Computed values

We ran r2SCAN+rVV10 on the reaction Mo(NMe2)4 → C8H23MoN4* + H* (by C-H scission, on the surface's metal atoms; Mo(NMe2)4 = tetrakis(dimethylamido)molybdenum) at a full inhibitor layer of bis(dimethylamino)dimethylsilane (bound by SiMe2(NMe2)2 → SiC4H12N* + C2H6N*; 1.1 per nm²) on bare TiN(100) (1.78 nm² cell) (remark: not checked against measurements; its electronic state is in doubt) and found that its transition-state energy (relative to the separated reactants) is 1.01 eV, its activation barrier (from the adsorbed state) is 1.78 eV and its shift of the transition-state energy by the inhibitor (inhibited less uninhibited surface, each at its best site) is 3.98 eV. We ran DFT (r2SCAN) on a Zn atom (bonded to 3 O; to 4 O without the defect; 2.57 Å from the defect) at an O vacancy holding one H (charge -1; as H on metal; the missing O was bonded to 2 In and 2 Zn; nearest metals In at 1.7 Å, Zn at 1.9 Å, Zn at 2.0 Å, Zn at 2.6 Å and Zn at 3.3 Å) in In-Ga-Zn oxide (amorphous, 1:1:2 metal atomic ratio) (remark: such values missed their lab check; a learned potential made the glass; it may ionize in a larger cell; metals trap two of the electrons, and in HSE06 such forms are almost never as stable as charge +1; includes a lasting rearrangement of the glass) and found that its quadrupole coupling C_Q of ⁶⁷Zn is 56.0 MHz and its field-gradient asymmetry η is 0.16. When the aqueous cleavage of the Si-O bond of SiF2-O in the ring SiF2O(SiH2O)4 (a cluster model of SiO2) by HF (3 further explicit waters, etchant at 1 mol/L, associative path) is calculated with PBE0-D3(BJ)/SMD//B3LYP-D4 (remark: this method missed its lab check), the Gibbs energy of the reactant complex relative to the separated reactants (25 °C) is 26.9 kJ/mol, the Gibbs energy of the first transition state relative to the separated reactants (Si-F forms and H transfer, 25 °C) is 41.1 kJ/mol, the Gibbs energy of the intermediate relative to the separated reactants (adduct, 25 °C) is 20.0 kJ/mol, the Gibbs energy of the second transition state relative to the separated reactants (Si-O breaks and H transfer, 25 °C) is 48.8 kJ/mol and the Gibbs energy of the product complex relative to the separated reactants (25 °C) is 27.8 kJ/mol. When the reaction Mo((CH3)3CN)2(N(CH3)2)(NH)* → Mo((CH3)3CN)2(N(CH3)2)* + NH* on Mo/N-terminated β-Mo2N(001) is calculated with rev-vdW-DF2, the Mo-N distance in the transition state (breaking bond) is 2.84 Å, the magnitude of the transition state's imaginary frequency (rigid slab) is 221 cm-1, the net Bader charge on the adsorbate in the transition state is -1.68 e and the zero-point correction to the forward barrier is 0.01 eV. We ran ωB97M-V/C-PCM//B3LYP-D4 on the aqueous cleavage of the Ge-O bond of Ge(OH)3-OGe(OH)3 (a cluster model of GeO2) by H2PO4⁻ (3 further explicit waters, etchant at 1 mol/L, associative path) (remark: this method missed its lab check) and found that its Gibbs energy barrier at 25 °C (largest rise from the reactants or any minimum reached first) is 45.3 kJ/mol and its log10 of the Eyring rate per bond in s⁻¹ (25 °C, 1 mol/L of etchant) is 4.9. When the gas-phase dissociative electron attachment e⁻ + ZnMe(SMe) → ZnMe⁻ + SMe is calculated with PBE0-D3(BJ)//ωB97X-D3(BJ) (remark: not checked against measurements), the thermochemical threshold energy at 0 K is 2.55 eV. When hexagonal SiC (4H, P6₃mc) with 1.0×10²¹ B atoms/cm³ occupying 2.08% of the Si positions (ordered neutral h-site dopants, 4 C neighbors, undoped-host lattice (r2SCAN), site sym. 3m, w/o SOC) is calculated with DFT (r2SCAN) (remark: not checked against measurements; another form is close in energy, and other methods may prefer it), the Fermi level below the valence band edge is 0.157 eV and the Fermi level below the conduction band edge is 2.736 eV. When an O atom (bonded to 2 In and 1 Ga; 3.58 Å from the defect) at an O vacancy holding one H (charge -1; as H on metal; the missing O was bonded to 1 In and 2 Ga; nearest metals In at 1.6 Å, Ga at 1.7 Å, Ga at 2.0 Å, Zn at 3.4 Å and In at 3.8 Å) in In-Ga-Zn oxide (amorphous, 1:2:1 metal atomic ratio) is calculated with LAK on r2SCAN geometries (remark: such values missed their lab check; a learned potential made the glass; metals trap two of the electrons, and in HSE06 such forms are almost never as stable as charge +1), the quadrupole coupling C_Q of ¹⁷O is 4.62 MHz. We ran rev-vdW-DF2 on the reaction SiH2F* → SiH2* + F* on Mo(111) (remark: this method missed its lab check) and found that its activation barrier from the adsorbed reactant is 0.41 eV. When Ge–O bond cleavage in Ge(OH)3-OGe(OH)3 (a cluster model of GeO2) by HF2⁻ in aqueous solution (associative pathway, 3 additional explicit waters, etchant concentration 1 mol/L) is calculated with ωB97M-V/SMD//B3LYP-D4 (remark: this method missed its lab check; the change with temperature is unreliable), the Gibbs energy barrier at 80 °C (largest rise from the reactants or any minimum reached first) is 32.4 kJ/mol and the log10 of the Eyring rate per bond in s⁻¹ (80 °C, 1 mol/L of etchant) is 8.1. When the reaction SbO(OH)(g) + e⁻ → Sb(OH)(g) + O⁻(g) is calculated with r2SCAN-D4//ωB97X-D3(BJ) (remark: not checked against measurements), the thermochemical threshold energy at 0 K is 3.36 eV. When the reaction SiCl3OC(CH3)(CHC(CH3)(O))* → acac* + SiCl3* on Ni/Si-terminated NiSi(111) (acac: acetylacetonate) is calculated with r2SCAN+rVV10//rev-vdW-DF2 (remark: not checked against measurements; a lower, chelated state may have been missed), the reaction energy (each species adsorbed separately) is -0.97 eV.